{"formula": "Pd3ScCa2As4", "sg": "P-4m2", "case": "neutral V_Pd defect (8-fold site), 40 atoms per supercell, pure elements as reference", "xc": "TM", "remark": "doubtful: it includes the strain energy of another functional's geometry", "formation energy [eV]": 1.50}
{"formula": "Ba2TaRuO6", "sg": "P4/mmm", "case": "neutral O vacancy (next to 1 Ru and 1 Ta), 30-atom cell, from the pure elements", "xc": "r²SCAN", "formation energy [eV]": 4.95}
{"formula": "In3CuRh2La3", "sg": "P31m", "case": "neutral Cu_In defect, 27 atoms per supercell, pure elements as reference", "xc": "PET-OMat-S (machine-learned potential)", "formation energy [eV]": 0.93}
{"formula": "CoV3Hf2", "sg": "R-3m", "case": "neutral Hf_V defect, 24 atoms per supercell, pure elements as reference", "xc": "HSE06", "remark": "doubtful: it includes the strain energy of another functional's geometry", "formation energy [eV]": 1.04}
{"formula": "NbZr6C7", "sg": "R-3m", "case": "neutral V_Zr defect (site 2 of 3), 42 atoms per supercell, pure elements as reference", "xc": "MACE-MPA-0 (machine-learned potential)", "remark": "doubtful: the cell's symmetry or starting geometry may have kept it from a lower structure", "formation energy [eV]": 7.26}
{"formula": "Al5ScN6", "sg": "P-4m2", "case": "neutral V_Sc defect, 48 atoms per supercell, pure elements as reference", "xc": "vdW-DF-C09", "remark": "doubtful: it includes the strain energy of another functional's geometry", "formation energy [eV]": 9.18}
{"formula": "AsS2", "case": "neutral As_S defect (next to 1 S) in a sheet, S-rich limit, 30-atom supercell", "xc": "vdW-DF-C09", "remark": "doubtful: it includes the strain energy of another functional's geometry", "formation energy [eV]": 1.32}
{"formula": "Mg3La4Zn", "sg": "P4/mmm", "case": "neutral Mg vacancy (8-fold site), 32-atom cell, from the pure elements", "xc": "r²SCAN", "formation energy [eV]": 1.30}
{"formula": "YPt2Ge2", "sg": "P4/nmm", "case": "neutral Ge vacancy (5-fold site), 30-atom cell, from the pure elements", "xc": "HSE06", "remark": "doubtful: it includes the strain energy of another functional's geometry", "formation energy [eV]": 2.27}
{"formula": "Sn5Pd2Mg4", "sg": "P2/m", "case": "neutral V_Mg defect (next to 4 Pd), 33 atoms per supercell, pure elements as reference", "xc": "PET-OMat-S (machine-learned potential)", "formation energy [eV]": 1.53}
{"formula": "Zn3AuBa2", "sg": "Fmmm", "case": "neutral V_Ba defect (next to 4 Au and 8 Zn), 36 atoms per supercell, pure elements as reference", "xc": "PBEsol", "formation energy [eV]": 2.86}
{"formula": "Al3In2Sc3N8", "sg": "P2/m", "case": "neutral N_i defect, 32 atoms per supercell, pure elements as reference", "xc": "LDA", "remark": "doubtful: it includes the strain energy of another functional's geometry", "formation energy [eV]": 2.55}
{"formula": "ScMgNO", "sg": "P4/mmm", "case": "neutral V_O defect, 32 atoms per supercell, pure elements as reference", "xc": "mBEEF", "formation energy [eV]": 6.91}
{"formula": "HgP2", "sg": "P-3m1", "case": "neutral V_Hg defect, P-rich limit, 27-atom supercell", "xc": "rVV10", "formation energy [eV]": 0.41}
{"formula": "Zn9Pt2Sc3", "sg": "C2/m", "case": "neutral V_Pt defect, 28 atoms per supercell, pure elements as reference", "xc": "PBEsol", "formation energy [eV]": 2.77}
{"formula": "PtRu2W", "sg": "P4/mmm", "case": "neutral Ru_Pt defect, 32 atoms per supercell, pure elements as reference", "xc": "PBEsol", "formation energy [eV]": 0.54}
{"formula": "YbRu2Ge2", "sg": "I4/mmm", "case": "neutral Ge-on-Ru antisite, 25-atom cell, from the pure elements", "xc": "PBEsol", "formation energy [eV]": 1.18}
{"formula": "ordered In0.5Ga0.5P", "sg": "R-3m", "case": "neutral V_In defect, 32 atoms per supercell, pure elements as reference", "xc": "PET-OMat-S (machine-learned potential)", "formation energy [eV]": 2.19}
{"formula": "ZnCu2I4", "sg": "P-42m", "case": "neutral Cu_Zn defect, 28 atoms per supercell, pure elements as reference", "xc": "PBEsol", "formation energy [eV]": 1.03}
{"formula": "ordered Ta0.5Nb0.5W7", "sg": "Cmmm", "case": "neutral Ta_W defect (site 4 of 6), 32 atoms per supercell, pure elements as reference", "xc": "SG4", "remark": "doubtful: it includes the strain energy of another functional's geometry", "formation energy [eV]": -0.37}
{"formula": "SnGaAg14", "sg": "Amm2", "case": "neutral V_Ag defect (site 5 of 7), 32 atoms per supercell, pure elements as reference", "xc": "PET-OMat-S (machine-learned potential)", "formation energy [eV]": 0.81}
{"formula": "Sc3Rh4Ga", "sg": "R-3m", "case": "neutral Sc vacancy (8-fold site), 32-atom cell, from the pure elements", "xc": "HSE06", "remark": "doubtful: it includes the strain energy of another functional's geometry", "formation energy [eV]": 3.91}
{"formula": "ordered In0.625Al0.375As", "sg": "P222", "case": "neutral Al_In defect (site 3 of 4), 32 atoms per supercell, pure elements as reference", "xc": "HSE06", "remark": "doubtful: it includes the strain energy of another functional's geometry", "formation energy [eV]": -0.54}
{"formula": "YLiB4H16", "sg": "P-42m", "case": "neutral V_H defect (site 1 of 3), 44 atoms per supercell, pure elements as reference", "xc": "PET-OMat-S (machine-learned potential)", "remark": "doubtful: it includes the strain energy of another functional's geometry", "formation energy [eV]": 1.88}
{"formula": "Mg3Y3Pt2Al", "sg": "P31m", "case": "neutral Mg-on-Al antisite, 54-atom cell, from the pure elements", "xc": "PET-OMAD-S (machine-learned potential)", "formation energy [eV]": 0.84}
{"formula": "Fe8TaZrHf2", "sg": "P3m1", "case": "neutral V_Hf defect (next to 12 Fe, 3 Hf and 1 Ta), 36 atoms per supercell, pure elements as reference", "xc": "r²SCAN", "formation energy [eV]": 3.88}
{"formula": "Sc2LaMg9", "sg": "C2/m", "case": "neutral V_Sc defect, 36 atoms per supercell, pure elements as reference", "xc": "AM05", "remark": "doubtful: it includes the strain energy of another functional's geometry", "formation energy [eV]": 1.97}
{"formula": "Ti3Ir2CuGaAl2", "sg": "Amm2", "case": "neutral Ga-on-Ir antisite, 27-atom cell, from the pure elements", "xc": "WC", "remark": "doubtful: it includes the strain energy of another functional's geometry", "formation energy [eV]": 1.41}
{"formula": "Ru6Hf2C", "sg": "Fm-3m", "case": "neutral V_Ru defect, 36 atoms per supercell, pure elements as reference", "xc": "r²SCAN", "formation energy [eV]": 1.97}
{"formula": "Ge8SSe2Te5", "sg": "Pm", "case": "neutral Se_Te defect (site 5 of 5), 32 atoms per supercell, pure elements as reference", "xc": "HSE06", "formation energy [eV]": -0.20}
{"formula": "Cu3MgSr2As4", "sg": "P-4m2", "case": "neutral V_Mg defect, 40 atoms per supercell, pure elements as reference", "xc": "PET-OMat-S (machine-learned potential)", "formation energy [eV]": 1.40}
{"formula": "CrCoP2", "sg": "Pmc2_1", "case": "neutral Co_P defect (next to 2 Co, 4 Cr and 2 P), 32 atoms per supercell, pure elements as reference", "xc": "r²SCAN", "remark": "doubtful", "formation energy [eV]": 2.83}